Ta2Nb3N5 (C2), (100) surface, thickness t = 5.2 Å
functional: TPSS
ionization energy: 3.24 eV

wurtzite BN, (11-20) surface, thickness t = 7.6 Å
functional: GGA-PBE
ionization energy: 6.51 eV

W2Se3S (Cm), sheet, 2 layers
functional: r²SCAN
remark: doubtful
ionization energy: 4.86 eV

Ga2GeSiO7 (Cm), (010) surface, thickness t = 8.1 Å
functional: HSE06@PBE
ionization energy: 8.71 eV